Calculated properties

HSE predicts that the Ti–F complex (TiHf–FO) in Hf1 O4 Zr1 (Pc, #7) (polar orthorhombic phase, Hf and Zr in alternate (001) planes, charge 0, spin 1/2, on the O site with 2 Hf and 1 Zr at a mean 2.11 Å, about C1 symmetry, nucleus: Zr with 7 O at 2.04 to 2.25 Å, 3.35 Å from the atom with the most spin) (remark: hardly checked against measurements for such a metal; the isotropic part is numerically unsure by about 3 MHz; the isotropic part lacks core polarization) has an isotropic component of the ⁹¹Zr hyperfine tensor of -6.82 MHz.
DD-PBE0 on HSE06 geometries predicts that the Nb–C complex (NbZr–CO) in monoclinic ZrO₂ (charge -2, spin 1/2, on the O site with 4 Zr at a mean 2.21 Å, about C1 symmetry, nucleus: Zr with 6 O at 2.08 to 2.30 Å and 1 C at 2.15 Å, 3.3 Å from the atom with the most spin) (remark: hardly checked against measurements for such a metal; the isotropic part is numerically unsure by about 3 MHz; the isotropic part lacks core polarization) has an isotropic component of the ⁹¹Zr hyperfine tensor of 5.25 MHz.
PBEsol on HSE06 geometries predicts that Si on Hf's site next to Zr on Hf's site in monoclinic HfO2 (P21/c) (charge -1, spin 1/2, about C1 symmetry, nucleus: Zr with 7 O at 2.09 to 2.22 Å, part of the defect, 3.33 Å from the atom with the most spin) (remark: the isotropic part is numerically unsure by about 3 MHz; the isotropic part lacks core polarization) has an isotropic component of the ⁹¹Zr hyperfine tensor of 3.42 MHz.